First-principles data

PET-MAD-S 1.6 (machine-learned potential) run on Sr2Ag2AsBi (P-6m2) finished: K_0 = 45 GPa
GGA-PBE run on InAlN2 (P3m1) (remark: doubtful) finished: mean high-frequency relative permittivity = 6.505, zero-frequency electronic refractive index (directional average) = 2.550
GGA-PBE run on Na2TaNbO6 (C2) finished: volume = 14 Å3/atom
r²SCAN run on MgCdS2 (P3m1) finished: volume = 24 Å3/atom